First-principles data

PBEsol predicts that the superlattice extrinsic stacking fault on (1 1 1) with displacement vector 1/3[-1 -1 2] on each of two planes in L12 Al3Sc (remark: not checked against measurements) has a stacking fault energy of 0.157 J/m².